Simulation summary

GGA-PBEsol gives Ni substituting for Al at the Σ3 (112)[1-10] symmetric tilt grain boundary in CsCl-type RuAl (1.15 solute atoms per nm²) (remark: not checked against measurements; a lower, rearranged form isn't counted) a segregation energy relative to the equivalent site in bulk RuAl (negative if bound), most stable site of -0.26 eV.
transition-state theory on rev-vdW-DF2//r2SCAN+rVV10 gives the reaction OH* + H2 → H* + H2O on TiN(111) capped by 1 ML O in the next-layer N positions, with one in three O bearing H (supercell area 0.93 nm², p_gas = 10 Pa) (remark: not checked against measurements) a −kB d ln k_des/d(1/T) of the gaseous product at 250 °C of 0.49 eV and a log10 k_des (k_des in s⁻¹) for the gaseous product at 250 °C of 10.8.
transition-state theory on r2SCAN+rVV10 predicts that (cyclopentadienyl)tris(dimethylamido)hafnium adsorbed on a full inhibitor layer of 1-hexyne (bound by BuCCH → C6H9* + ½ H2; 6.1 per nm²) on bare (111) face of copper (supercell area 1.48 nm², p_gas = 10 Pa) (remark: not checked against measurements; with estimated vibrations) has a log10 θeq of the intact molecule at 250 °C, neglecting reactions of -11.5.
r2SCAN+rVV10 predicts that the reaction Ta-O + NH3 → Ta-NH2 + H-O of one molecule with one Ta-O bond in amorphous Ta2O5 (at one 2.13 Å bond picked as typical, with the attacked Ta bonded to 6 O, and the leaving O to 3 Ta at angles of 98° and 147° to the bond) (remark: this method missed its lab check on reaction energies; a learned potential made the glass; other bonds change too; the search is unsure in glasses with a metal; the attacked bond doesn't fully break) has an E(product) − E(empty glass) − E(free molecule) of 1.08 eV.
r²SCAN predicts that a Ga atom (bonded to 4 O; 3.86 Å from the defect) at an O vacancy (charge 0; the missing O was bonded to 1 In, 1 Ga and 1 Zn; nearest metals In at 1.5 Å, Zn at 1.7 Å, Ga at 2.7 Å, Zn at 2.9 Å and Zn at 3.5 Å) in reduced-density amorphous InGaZnO₄ (ρ = 4.75 g cm⁻³) (remark: not checked against measurements; a learned potential made the glass; includes a lasting rearrangement of the glass; with the core hole its sign may differ) has an initial-state Ga 1s core-level binding energy shift relative to the Ga average in the defect-free film of -0.38 eV and an initial-state Ga 1s core-level shift (CLS) from the same atom's binding energy in the pristine structure of -0.17 eV.
transition-state theory on ωB97M-V//r2SCAN+rVV10 gives the reaction N-H* + MoO2Cl2 → N-MoO2Cl* + HCl at a full inhibitor layer of 1,2-ethanedithiol (bound by ethanedithiol + NH2* → C2H5S2* + NH3; 3.4 per nm²) on NH₂/NH-terminated amorphous Si₃N₄ (4.3 NH₂/nm², 4.3 NH/nm²) (supercell area 1.16 nm², p_gas = 10 Pa) (remark: not checked against measurements; its edge-sharing tetrahedra may be unusually reactive; one patch of a glass that a learned potential made; the reference layer relaxed to a lower form; the slab has a lower form; with estimated vibrations) a base-10 logarithm of the unimolecular rate constant from the adsorbed state in s⁻¹ at 400 °C of 1.5.
r²SCAN gives a Zn atom (bonded to 5 O; to 6 O without the defect; 2.54 Å from the defect) at an O vacancy (charge +2; the missing O was bonded to 1 In and 3 Zn; nearest metals Zn at 2.2 Å, In at 2.3 Å, Zn at 2.5 Å, Zn at 2.5 Å and Zn at 3.4 Å) in amorphous mixed oxide of indium, gallium and zinc in the atomic proportions 3:1:2 (remark: such values missed their lab check; a learned potential made the glass) a ⁶⁷Zn quadrupolar coupling constant C_Q of 27.4 MHz and a quadrupolar asymmetry parameter ηQ of 0.34.
RPBE//rev-vdW-DF2 predicts that the elementary step CF₃C(O)CC(CF₃)O* + * → CC(CF₃)O* + CF₃CO* on Ir(111) has an activation barrier relative to the adsorbed reactant of 0.77 eV.
r²SCAN predicts that lanthanum-doped ZrO₂ in the polar Pca2_1 phase, La on 6.25% of cation sites with compensating V_O on 1.56% of O sites ((111) film, in-plane biaxial strain -3%, a single quasi-random Zr₃₀La₂O₆₃ configuration) (remark: not checked against measurements) has an a lattice parameter of 5.251 Å, a lattice parameter b of 5.068 Å and a lattice parameter c of 5.128 Å.
B3LYP-D4/C-PCM gives the scission of the Si-N bond of Si(NH₂)(OH)₂-N(SiH₃)₂ (a Si3N4 model cluster) by HF₂⁻ in aqueous solution (3 extra explicit H2O, [etchant] = 1 M, associative pathway) (remark: this method missed its lab check; probably overstates the barrier, as another protonated group would leave first; ωB97M-V's Si-N barriers are far below those from measured etch rates) a Gibbs free energy rise ΔG (25 °C, between the two barrier-defining points of ωB97M-V) of 54.0 kJ mol⁻¹.
GGA-PBEsol gives an ordered alloy with Ti on 1 of 16 Si sites in Si (Fd3̄m) (cell formula Si₁₅Ti, SG F4̄3m, charge 0, tensile axis [111], other σij = 0) a σ_true at 1% tensile strain of 1.18 GPa, a σ_true at 2.5% tensile strain of 2.98 GPa, a σ_true at 5% tensile strain of 5.98 GPa, a σ_true at 7.5% tensile strain of 8.84 GPa, a σ_true at 10% tensile strain of 11.5 GPa and a σ_true at 12.5% tensile strain of 13.8 GPa.
r2SCAN+rVV10//rev-vdW-DF2 predicts that the fragmentation of adsorbed CHNH₂ into NH₂ and CH adspecies on Si-terminated TaSi₂(101̄2) (remark: not checked against measurements; the surface itself rearranges) has a surface reaction energy ΔE, each adsorbate in its own cell of -1.49 eV.
r2SCAN ΔSCF on r2SCAN+rVV10 geometries predicts that a surface Ga atom (bonded to 3 N, and to S of the adsorbate; 0.1 Å above the adsorbate-free surface's top heavy atom) beside reacted EtSH (split into C2H5S (on Ga) and H (on N)) on pristine GaN(101̄0) (adsorbed at a surface density of 1.01 × 10¹⁴ per cm²) (remark: its lab check passed, but had no case like this; its calibration, in a metal, may not carry over; other products may be lower) has a BE(Ga 2p3/2) relative to E_vac of the surface prior to adsorption (single-line experimental calibration) of 1121.84 eV.
PBE0-D3(BJ) predicts that gaseous SiH3(OSiMe3) has an interatomic distance between the central silicon atom and the hydrogen atom of the ligand of 1.488 Å, an interatomic distance between the central silicon atom and the oxygen atom of the ligand of 1.627 Å, an intrinsic atomic orbital charge on the central Si of 0.91 e and a net Bader charge on the Si center of 2.88 e.
r2SCAN with semicore states gives an In atom (bonded to 5 O at 2.05 to 2.31 Å) in amorphous In-Ga-Zn oxide (In:Ga:Zn = 2:1:2) (defect-free, quenched sample 1) (remark: such values missed their lab check, which had only other elements; a learned potential made the glass) a C_Q(¹¹⁵In) of -123 MHz.
r2SCAN+rVV10//rev-vdW-DF2 predicts that CH₃CH(CH₃)OH* on Ni(111) (remark: the same calculation in rev-vdW-DF2 missed its lab check on binding energies) has a harmonic ΔG_ads at 200 °C, 10 Pa of 0.33 eV, a harmonic ΔG_ads at 300 °C, 10 Pa of 0.58 eV and a harmonic ΔG_ads at 400 °C, 10 Pa of 0.82 eV.
RPBE gives an O vacancy in the interfacial region of orthorhombic Hf₀.₅Zr₀.₅O₂(100) on amorphous Al₂O₃ (0.7 Å into the amorphous Al2O3 from interface 1, total charge 0, reaction: the O vacancy + H2 → 2 H on its cations) (remark: one path at one site in one model; may include a change elsewhere in the stack; not checked against measurements) a ΔEFS vs. neutral site + H₂(g) of -0.54 eV.
LAK ΔSCF on r2SCAN geometries predicts that an O atom (of a hydroxyl; neighbours Ga at 2.04 Å (which has 5 O), In at 2.28 Å (5 O), In at 2.34 Å (6 O); H at 0.979 Å; 0.98 Å from the defect) at interstitial H (charge +1; as a hydroxyl; nearest metals Ga at 2.5 Å, Zn at 2.6 Å, In at 2.7 Å, In at 2.9 Å and In at 3.1 Å) in amorphous mixed oxide of indium, gallium and zinc in the atomic proportions 3:1:1 (remark: a learned potential made the glass; without the cell's charged background, about 0.2 eV higher per unit of positive charge) has an O 1s core-level binding energy shift relative to the O average in the defect-free film of 2.16 eV.
binary-encounter-Bethe (BEB) theory on Hartree-Fock orbitals with an ωB97M-V threshold gives gaseous Mg(SMe)2 (name: bis(methanethiolato)magnesium) (remark: not checked against measurements) a total electron-impact ionization cross section at 10 eV of 0.641 Å², a total electron-impact ionization cross section at 12 eV of 2.19 Å², a total electron-impact ionization cross section at 15 eV of 4.64 Å², a total electron-impact ionization cross section at 20 eV of 8.55 Å², a total electron-impact ionization cross section at 30 eV of 13.4 Å² and a total electron-impact ionization cross section at 50 eV of 16.6 Å².
CCSD(T)//ωB97X-D3(BJ) predicts that gaseous CHCl3 (name: trichloromethane) (remark: not checked against measurements) has an EA_ad (anion is a loosely bound fragment complex) of 0.98 eV and an anion vertical detachment energy (anion consists of loosely bound fragments) of 4.14 eV.
r2SCAN with HSE06 band edges predicts that Alᵢ in HfSiO₄ (I4₁/amd) (under the most favourable growth conditions for the dopant, Δμ_Al = -1.29 eV relative to the elemental phase) (remark: a lower state may be missing; an unsure finite-size correction; not checked against measurements) has a formation energy (charge +3, Fermi level at VBM) of -8.29 eV and a formation energy (EF = Eg/2) of 2.58 eV.
PBE0-D3(BJ)/SMD//B3LYP-D4 with 12 explicit outer waters predicts that the aqueous half-reaction [SnCl3(OH)(H2O)2] + 2 e⁻ ⇌ [SnCl3(OH)]²⁻ + 2 H2O (remark: the method's mean absolute error on like measurements is 0.19 V; a species often fell apart among outer waters) has a standard potential E° vs. SHE of 0.04 V.
LAK on r2SCAN geometries predicts that an In atom (bonded to 7 O; to 6 O without the defect; 2.66 Å from the defect) at interstitial H (charge +1; as a hydroxyl; nearest metals In at 2.6 Å, In at 2.7 Å, In at 2.8 Å, Ga at 2.9 Å and In at 3.5 Å) in amorphous In-Ga mixed oxide with a molar In-to-Ga ratio of 3:1 (remark: such values missed their lab check, which had only other elements; a learned potential made the glass) has a C_Q(¹¹⁵In) of 240 MHz.
RPBE//r2SCAN+rVV10 predicts that the reaction Cl* + H* → HCl(g) (recombinative desorption) at the two atoms of one dimer (Si-Cl and Ge-H) on otherwise clean pseudomorphic Si₀.₅Ge₀.₅(001)-2×1 on Si (−2.0% in-plane strain) (cell cross-section 2.36 nm² parallel to the surface) (remark: not checked against measurements; one random arrangement of the alloy) has an energy of reaction to the separated products of 1.82 eV, a reaction energy to the adsorbed products, before desorption of 2.00 eV and a desorption energy E_des (gaseous product) of -0.17 eV.
r2SCAN+rVV10 gives the etch step (*O)2SiF(OH) + HCl(g) → (*O)2SiClF + H2O(g) (HCl replacing OH) on amorphous SiO₂ surface with an OH density of 4.1 nm⁻² (starting geometry around one Si atom: Si-F bond of 1.59 Å, Si-O bonds of 1.59, 1.61 and 1.63 Å, in a cell of 1.45 nm²) (remark: one patch of a glass that a learned potential made; one site of one small amorphous model; the reference surface relaxed to a lower form; the surface is metastable, as it has a lower form) a zero-point vibrational energy correction to the barrier from the adsorbed state of 0.03 eV, a difference in zero-point vibrational energy between the transition state and the separated reactants of 0.09 eV, a zero-point energy change upon adsorption prior to reaction of 0.05 eV and a reaction ZPE change, ΔZPE_rxn (separated products minus separated reactants) of 0.04 eV.
r2SCAN molecular dynamics gives a recoiling As atom in GaAs (F4̄3m) (E_PKA = 10.9 eV, single run, coordination 4 Ga, 144-atom box, 0 K, recoil angle ≈3° to [1̄1̄1̄] and 3° to a PKA-to-neighbor bond vector, impact parameter b = 0.1 Å for Ga 2.5 Å ahead) a PE at 7.31 fs, referenced to the perfect lattice of 1.18 eV, a PE at 9.56 fs, referenced to the perfect lattice of 2.15 eV, a PE at 11.94 fs, referenced to the perfect lattice of 3.50 eV, a PE at 17.64 fs, referenced to the perfect lattice of 6.42 eV, a PE at 27.71 fs, referenced to the perfect lattice of 3.87 eV and a PE at 40.23 fs, referenced to the perfect lattice of 2.65 eV.
rev-vdW-DF2//r2SCAN+rVV10 gives the reaction La(OiPr)2* + Cl* → La vacancy + LaCl(OiPr)2(g) at a top La atom (originally bonded to 8 Cl) on LaCl₃(101̄0) slab (simulation cell with a 1.96 nm² cross-section parallel to the surface) (remark: not checked against measurements) a ΔE_des of the etch product of 4.57 eV.
GGA-PBEsol gives Rh self-diffusion along the coherent interface of Rh(111) with Ru(0001) (1:1 surface unit cells, twist angle 0°, in-plane strain in Ru of -0.6% and -0.6%) (remark: the same calculation in r2SCAN missed its lab check; an idealized interface) a V_Rh migration barrier along [1̄01] of 1.98 eV, a V_Rh migration barrier along [12̄1] of 1.98 eV, an Em(Rh_i) along [1̄01], self-interstitial of 0.11 eV and an Em(Rh_i) along [12̄1], self-interstitial of 0.11 eV.
RPBE on rescaled rev-vdW-DF2 geometries predicts that titanium replacing one aluminum atom in the outermost layer of the (110) surface of NiAl terminated by aluminum and nickel (remark: the same calculation in rev-vdW-DF2 missed its lab check on pure metals) has a ΔE_sub (Ti from Ti(s), Al to Al(s)) of 0.49 eV and an impurity segregation energy, E(this site) − E(same site type 4.2 Å deep) of 0.07 eV.
LDA gives a stack of α-In2Se3 (fourfold side down), α-In2Se3 (fourfold side down) and α-In2Se3 (fourfold side up) (bottom to top) in AbBcA BcCaB CbAaC stacking (sites lettered from the bottom, anions in capitals) (remark: not checked against measurements; rough, as the gap is nearly or fully closed) a van der Waals gap between the facing atomic planes of layers 1 and 2 from the bottom of 2.752 Å and a van der Waals gap between the facing atomic planes of layers 2 and 3 from the bottom of 2.769 Å.
one-shot HSE06 on r2SCAN+rVV10 orbitals and geometries gives an unsupported (010) nanosheet comprising 6 cationic layers of orthorhombic Pca21-ZrO₂ (polar axis along c, 1 O per surface replaced by 2 F each, per 27 Å² cell) (remark: this method missed its lab check; the k-mesh can miss a band edge) an ionization energy from the bulk VBM averaged over both surfaces of 9.61 eV.
harmonic transition-state theory on RPBE//rev-vdW-DF2 predicts that the reaction Al(N(CH3)2)2(CH3)* → Al(N(CH3)2)2* + CH3* on Al-terminated Al3Ta(110) has a log10(k1/s⁻¹), forward step, T = 200 °C of 2.9, a log10(k1/s⁻¹), forward step, T = 300 °C of 4.8, a log10(k1/s⁻¹), forward step, T = 400 °C of 6.1, a log10 of the reverse rate constant in s⁻¹ at 300 °C, per site at unit coverages of 6.2 and a common logarithm of the reaction probability per molecule striking the surface from the gas at 300 °C of -4.9.